Computed values

Within RPBE//r2SCAN+rVV10, the reaction SiH2Cl* → SiH2* + Cl* (decomposition of an adsorbed fragment; the group's Cl moves to a surface Ge atom that is three or more bonds from its site, and its Si atom bonds to a surface Ge atom that is two bonds from its site) at the two atoms of one dimer (Ge-SiH2Cl and Ge-Cl) on otherwise clean germanium(001)-2×1, strained by −3.0% in-plane (2.41 nm² supercell) (remark: not checked against measurements; the reference surface relaxed to a lower form) is found to have a reaction energy (to the product, at the best site found) of 0.09 eV.
Within r2SCAN+rVV10, the band of the Zr-O stretch of O bonded to two Hf and Zr (mixed with the skeletal bend at Hf bonded to Cl and six O; one mode per cell) at the reacting site after the step O-H* + ZrCl4 → O-ZrCl3* + HCl on OH-covered monoclinic HfO₂(-111) (2.3 terminal OH nm⁻², 2.3 bridging OH nm⁻²) (1.3 nm² surface cell) (remark: such values missed their lab check in r2SCAN+rVV10; the product may have lower forms) is found to have a harmonic wavenumber of 655 cm-1 and a harmonic wavenumber with D in place of H of 662 cm-1.
Within r2SCAN ΔSCF, a metal with a share of the trapped electrons at interstitial H (charge -1; with two electrons trapped on metals) in amorphous In-Ga-Zn oxide (In:Ga:Zn = 1:3:2) (remark: not checked against measurements; a learned potential made the glass; some sites may ionize in a larger cell; some sites include a lasting rearrangement of the glass; most sites are probably less stable than at charge +1) is found to have a scatter (1σ) of the core-level In 3d binding-energy shift (over 27 sites where that is In) of 0.30 eV.
Interstitial silicon in zinc-blende boron nitride (defects of charge +2, ignoring scattering from mobile carriers) was studied in HSE06 (partly with r2SCAN force constants) + T-matrix and Boltzmann transport (remark: the same calculation in r2SCAN missed its lab check on dopants that give free carriers; the defect's scattering is probably a little low; from a small supercell, whose images affect the defect strongly), where its lattice thermal conductivity at 300 K (1e17 defects/cm³) equals 898 W/(m K), its lattice thermal conductivity at 300 K (1e18 defects/cm³) equals 842 W/(m K), its lattice thermal conductivity at 300 K (1e19 defects/cm³) equals 592 W/(m K) and its lattice thermal conductivity at 300 K (1e20 defects/cm³) equals 231 W/(m K).
Within PBE0-D3(BJ)/SMD//B3LYP-D4, the aqueous Zn(OH)(H₂O)₂-SH + OH⁻ reaction (Zn–S cleavage, ZnS cluster model) (hydrolysis reaction, 3 additional explicit waters, etchant concentration 1 mol/L) (remark: this method missed its lab check; the change with temperature is unreliable; the metal has fewer neighbors than in many solids, so may react far more easily than its film; the metal may hold too few waters; ωB97M-V's barriers on metals are below measured ones) is found to have a log10 of the Eyring rate per bond in s⁻¹ (80 °C, 1 mol/L of etchant) of 3.8.
Within HSE06-D3(BJ)//r2SCAN+rVV10, the reaction BaCl2* → Ba vacancy + BaCl2(g) at a top Ba atom (originally bonded to 7 F) on BaF₂(111) (1.48 nm² supercell) (remark: not checked against measurements) is found to have a desorption energy of the etch product of 6.05 eV.
Within DD-PBE0 on HSE06 geometries, ruthenium incorporated on the titanium sublattice in tetragonal STO (I4/mcm) (charge -1, spin 1/2, about C4h symmetry, nucleus: Ru with 6 O at 1.99 to 2.03 Å, part of the defect and with the most spin) (remark: some of the distortion may be the host's own) is found to have a net spin on the atom (in its Voronoi cell) of 0.777 electrons.
a slab model of the antipolar orthorhombic Pbca HfO₂ (001) surface (free-standing, 6 cation layers) (orientation indexed to a 10.0 × 5.2 × 5.0 Å cell, clean slab, 1 substitutional Ti at Hf sites in each 52 Å² lateral cell, dopants in cation layer 1 from the surface) was studied in r2SCAN+rVV10 (remark: not checked against measurements), where its solution energy (taking up rutile TiO2 and giving off monoclinic HfO2) equals -0.761 eV per Ti and its change on doping in the vacuum-level step (face near the dopants minus far face) equals -0.55 eV.
Within r2SCAN meta-GGA, Cl trapped at a vacancy of C in Mo2C (Pbcn) (Cl next to 6 Mo) (remark: not checked against measurements; the lowest interstitial has a host atom off its site, which may take a high barrier to reach; in the undisturbed crystal it would dissolve less, bind to vacancies more strongly and perhaps move faster) is found to have a binding energy of interstitial Cl to the vacancy (positive if they attract, without zero-point energy) of 1.46 eV and a binding energy of interstitial Cl to the vacancy (positive if they attract, with zero-point energy) of 1.46 eV.
the intermediate formed during Si–O scission of Si(OSiH₃)F₂-OSiH₃ (SiO₂ model cluster) by OH⁻ in water (4 further explicit waters, etchant at 1 mol/L, associative path; at this point: adduct) was studied in ωB97M-V/SMD//B3LYP-D4, where its Si-O Wiberg bond order (bond to the leaving group) equals 0.64, its intrinsic atomic orbital charge on the central Si equals 1.93 e and its intrinsic atomic orbital charge on the leaving O equals -1.00 e.
Co_Ti at the coincidence-site interface between C54 TiSi₂(001) and WC-structure TaN(0001) terminated by Ta (substituting on the most open Ti site, one solute atom per 1.38 nm², matched at 7:19 surface cells, rotated by 4.2°, TaN strained by -1.2% and -1.8%, with a the shortest axis and c the longest) was studied in r2SCAN meta-GGA (remark: not checked against measurements; an idealized interface, with no sites tried inside the TaN; may depend strongly on the coverage; the host has moments that may be an artifact), where its segregation energy from a substitutional site in bulk TiSi2 (negative if bound) equals -1.36 eV.
The boron–vacancy complex (B(Ga)–Va(Ga)) in ZB gallium(III) arsenide (charge 0, spin 3/2, about Cs symmetry, nucleus: As with 4 Ga at 2.45 to 2.47 Å, 7.27 Å from the atom with the most spin, mean of 2 alike) was studied in DD-PBE0 on HSE06 geometries (remark: the ground state is unsure), where its net spin on the atom (in its Voronoi cell) equals 0.043 electrons.